DFT results

Crystal & Symmetry & System & Functional & Result \\
\hline
ε-InSe & - & 2D slab, 1L & vdW-DF2 & m$_{e}$* 0.18 m_e \\
Na$_{3}$Pb$_{2}$ & C2/m & (110) slab, 15.2 Å slab & PET-OMat-S (machine-learned potential) & E$_{surf}$ 0.27 J/m² \\
TlInAl2Br8 & P-1 & sheet, 1 layer & rev-vdW-DF2 & E$_{f}$ -1.10 eV per atom \\
GeSi$_{4}$C & P3m1 & neutral C vacancy, supercell of 24 atoms & PBEsol & average nearest-neighbor outward relaxation at the defect site -0.219 Å; largest displacement of a host atom 1.319 Å \\